Si3CO8 [C2]
functional: GGA-PBEsol
orientationally averaged effective hole mass (harmonic average): 2.195 m0
G_VRH: 49.24 GPa
modulus of elasticity (Hill average): 97.70 GPa
highest Γ-point phonon frequency of the simulation cell: 1175 1/cm
ΔH_mix relative to SiO₂ (P41212) and CO₂ (P41212): 35.10 meV per atom
Hill-averaged Poisson ratio: -0.008

Y₃PtGa₃Si₂ [P6̄2m]
functional: r²SCAN
ρ(300 K): 63 μΩ cm

Nb2SnS6 [P-3m1]
functional: mBEEF
D(E) averaged from about 0.2 eV below to about 0.2 eV above EF: 0.475 states/eV per atom

ordered Sn₀.₅Ge₀.₅O₂ [I4̄m2], -1.6% biaxial strain in the (001) plane
functional: SG4
V/N: 12 Å³/atom

La₃As₂Bi [P3̄m1], on the lattice of Y3As2Bi
functional: GGA-PBEsol
average nearest-neighbor distance ⟨dNN⟩: 2.921 Å
⟨d⟩ from the La site to its 6 NNs: 2.956 Å

Heusler MgNi₂In
functional: PBEsol+DMFT
largest lasting magnetic moment of any d shell in the paramagnetic regime: 0.081 Bohr magnetons
largest instantaneous d-electron local moment: 0.911 Bohr magnetons
quasiparticle mass renormalisation: 1.319

Li₂TlI₃ [P4̄m2], at 4 GPa
functional: PBEsol+D3(BJ)
V/N: 28 Å³/atom

ScTiIr [P6̄2m]
functional: HSE03
D(E) averaged from about 0.2 eV below to about 0.2 eV above EF: 0.924 states/eV per atom

ScMoN3 [Ama2], +4.5% biaxial strain in the (100) plane
functional: GGA-PBEsol
V/N: 14 Å³/atom

Rb₂KTlI₄ [P2/m]
functional: PET-OMat-S (machine-learned potential)
bulk modulus B0: 10 GPa

LaCu₂InO₄ [P3̄m1]
functional: HISS+SOC
lowest zone-centre optic mode frequency (negative when imaginary): 33.58 1/cm

W7Ir [C2/m]
functional: HSE
V/N: 16 Å³/atom